DFT results

With WC, we obtain for Rh8Al5Ga3 (R3) (remark: doubtful: it includes the strain energy of another functional's geometry) an energy relative to the P1 ordering with 58% unlike pairs of -0.533 meV atom⁻¹.